DFT results

HfZr2TiO8 [I-4], neutral oxygen-site vacancy (3-fold site), 24 atoms/cell | PBE | average outward movement of the atoms coordinating the defect site -0.025 Å | largest host-atom relaxation distance 0.193 Å
L12 FeNi3 | PET-OMat-S (machine-learned potential) | bulk modulus B_0 161 GPa
InGa2Al3As4P2 [P1] | PET-OMAD-S (machine-learned potential) | E_f -0.37 eV atom⁻¹
Sb4S3Se3 [P2/m], sheet, 2 layers | PBE+D3 | directionally averaged hole effective mass (harmonic mean) 0.377 m_0
In3GaSe3S [Cm], two-dimensional structure, 1-layer | r2SCAN+D3(BJ) | calculated E_gap 1.92 eV
HfZrS4, two-dimensional structure | PBE | IP 6.34 eV
Sc2InAl3N6 [P31m] | PBEsol | lowest zone-center optical phonon frequency (negative if imaginary) 155.9 1/cm | average high-frequency dielectric constant 5.850
Ga3AlAs2P2 [Cm], (010) surface, 9.8 Å film | r2SCAN+D3(BJ)-ATM | surface energy 0.97 J m-2
gallium oxide, thin film exposing the (100) face, thickness: approx. 12 Å | HSE06@PBE | calculated E_gap 4.19 eV
tetragonal WO3 [P4/ncc], Nb substituting for W, 1 in 8 | PBEsol | lattice parameter a 5.360 Å | cell parameter along the c axis 7.838 Å | average distance from the impurity site to the 6 nearest atoms 1.976 Å | relative change in volume per atom 3.521 %
CaNi2Si2(100) slab [I4/mmm], film 5.9 angstroms in thickness | MACE-MPA-0 (machine-learned potential) | surface energy 1.27 J m-2
matlockite-type PbFBr, chlorine at the bromine position, 1 of 8 replaced | PBEsol | lattice parameter a 4.129 Å | cell parameter along the c axis 7.525 Å | average distance from the impurity site to the 13 nearest atoms 3.369 Å | relative change in volume per atom -0.921 %
bismuth arsenide(100) slab [C2/m], film 3.6 angstroms in thickness | vdW-DF-cx (remark: doubtful: it includes the strain energy of another functional's geometry) | surface energy 0.31 J m-2
In8As3PSb4 [P3m1] | PET-OMAD-S (machine-learned potential) | single-crystal elastic constant C44 17.58 GPa | ω_max(Γ) of the simulation cell 292.5 1/cm | enthalpy of mixing ΔH_mix from the P3m1 end members In2PSb and In2AsSb -0.313 meV/atom
OsRuP4 [P21/c] | PET-OMat-S (machine-learned potential) | cell volume per atom 14.9 Å^3/atom
Ag2Se [P212121], (001) surface, 11.5 Å film | PET-MAD-S 1.6 (machine-learned potential) | surface energy 0.39 J m-2
ZrSn3O8 [I-42m] | rigid-ion Morse (force field) | ω_max(Γ) of the simulation cell 845.5 1/cm
chalcopyrite copper indium sulfide(110) slab, film 5.9 angstroms in thickness | PBE | surface energy 0.40 J m-2
NbTi3Si4 [Pmmm], neutral silicon-site vacancy (site 2 of 2), 32 atoms/cell | PBE | average outward movement of the atoms coordinating the defect site -0.030 Å | largest host-atom relaxation distance 0.114 Å
CsCl-type ruthenium monosilicide(110) slab, film 12.4 angstroms in thickness | PBEsol | work function φ 5.01 eV
SrCaTi2O6 [Cmcm], iron at the titanium position, with 25% iron | r2SCAN | total spin moment m_s of the cell 4 Bohr magnetons | maximum site-projected spin moment 3.370 Bohr magnetons
In2TaVO8 [Amm2] | PBEsol | CBM effective mass 2.62 m_0
NiPdSi2 [P21] | MACE-MPA-0 (machine-learned potential) | E_f -0.39 eV atom⁻¹
NbWSTe3 [P3m1], arsenic at the tellurium position (site 3 of 3), 1 of 12 replaced | rev-vdW-DF2 | density of electronic states g(E) within roughly 0.4 eV on either side of the Fermi level 0.525 states/eV per atom